Computed values

| formula | case | theory | remark | IAO atomic charge of nitrogen in the electronic ground state [e] |
|---|---|---|---|---|
| SiO2 over Si3N4 | N atom (bonded to 1 H at 1.02 Å and 2 Si at 1.70 to 1.72 Å; 0.5 Å from the defect's centre; 6.6 Å into the amorphous Si3N4 from the interface) at an N dangling bond (backed by two Si) with added H (charge +1; spin moment 1 μB; 6.4 Å into the amorphous Si3N4 from the interface) in a stack | hybrid DFT (HSE06) | one small model of the interface | -0.90 |
| Al2O3 on Al0.25Ga0.75N(0001) | N atom (bonded to 1 Al at 1.90 Å and 3 Ga at 1.96 to 1.97 Å; 3.5 Å from the defect's centre; 3.5 Å into the Al0.25Ga0.75N from the interface at the N face (000-1) of Al0.25Ga0.75N) at an N dangling bond (backed by three Ga) with S in place of the N (charge 0; 0.5 Å into the Al0.25Ga0.75N from the interface at the N face (000-1) of Al0.25Ga0.75N) in a stack | hybrid DFT (HSE06) | one small model of the interface; the glass has partly ordered | -0.90 |
| Si3N4 on the polar faces of Al0.25Ga0.75N | N atom (bonded to 1 N at 1.51 Å and 2 Si at 1.80 to 1.90 Å; 3.1 Å from the defect's centre; 2.2 Å into the amorphous Si3N4 from the interface at the N face (000-1) of Al0.25Ga0.75N) at an N dangling bond (backed by two Ga and one Al) (charge +1; 0.6 Å into the Al0.25Ga0.75N from the interface at the N face (000-1) of Al0.25Ga0.75N) in a stack | hybrid DFT (HSE06) | one small model of the interface; the defect has rebonded away from its first site | -0.72 |
| Si3N4 on (001)-oriented Si | N atom (bonded to 3 Si at 1.72 to 1.77 Å; 4.2 Å from the defect's centre; 0.3 Å into the amorphous Si3N4 from the interface) at a Si vacancy (charge 0; 3.8 Å into the Si from the interface) in a stack | hybrid DFT (HSE06) | one small model of the interface; atoms move off their sites | -1.09 |